At the r2SCAN ΔSCF on r2SCAN+rVV10 geometries level, a surface Ru atom (bonded to 9 Ru, and to Cl and W of the adsorbate; 0.1 Å above the adsorbate-free surface's top heavy atom; one of 2 alike) beside intact adsorbed WCl5 on bare Ru(0001) (coverage 0.99 per nm²) (remark: its lab check passed, but had no case like this; at best metastable, as a reacted form is lower) shows a Ru 3d5/2 BE (vs. EF, one-point calibration to experiment) of 279.77 eV, a Ru 3d5/2 binding energy shift relative to the substrate peak of -0.22 eV, an initial-state Ru 3d5/2 chemical shift referenced to the substrate signal of -0.19 eV and a Ru 3d5/2 core-level shift from the substrate line (final-state part only) of -0.03 eV.